Computed values

Task: estimate the GFN1-xTB (tight binding) result for trigonal ordered Si0.5Ge0.25Sn0.25 [#156] (under biaxial strain of -3% in the (10-10) plane).
Answer: cell volume per atom 23.7 A^3/atom

Q: What does HSE06 give for monoclinic ordered PbS0.8Te0.2 [#12]?
A: The cell volume per atom is 28.1 A^3/atom.

Task: estimate the r2SCAN result for cubic TaCoSi [#216].
Answer: cell volume per atom 14.6 A^3/atom

Q: What does PBEsol give for cubic MnPd2Pb [#225] (under biaxial strain of +2.4% in the (001) plane)?
A: The cell volume per atom is 16.7 A^3/atom.

Task: estimate the HSE12s result for orthorhombic ordered Ge1.5Si1.5C [#25] (at p = 6 GPa).
Answer: cell volume per atom 15.0 A^3/atom

Task: estimate the PET-MAD-S 1.6 (machine-learned potential) result for orthorhombic Ag3Si [#25].
Answer: cell volume per atom 16.7 A^3/atom

Task: estimate the optB88-vdW result for ScY2P [R-3m].
Answer: cell volume per atom 27.1 A^3/atom

Task: estimate the rVV10 result for RbTaSBr4 [C2].
Answer: cell volume per atom 30.9 A^3/atom